HSE06 gives CaCuAs [P63/mmc] a theoretical smallest direct band-gap energy E_g,dir of 1.28 eV.